First-principles data

Within HISS, Ga replacing Si near the interface of SiO2 on the polar GaN surfaces (2.0 Å into the amorphous SiO2 from interface 2, the N face, (000-1), of GaN against SiO2, at a site bonded to 1 N + 3 O) (remark: one site in one model; involves a charge at which the stack's own anions bond to each other; the same calculation in HSE06 missed its lab check) is found to have a transition level above valence band of GaN (+1/0) of 0.46 eV.

an N vacancy decorated with 2 H atoms in the interfacial region of Al2O3 on GaN(0001) (4.1 Å into the GaN from interface 1, the Ga face, (0001), of GaN against Al2O3) was studied in HSE06 (remark: one site in one model; this method missed its lab check), where its transition level above valence band of GaN (+3/+1) equals 0.91 eV and its transition level above valence band of GaN (+1/-1) equals 3.16 eV.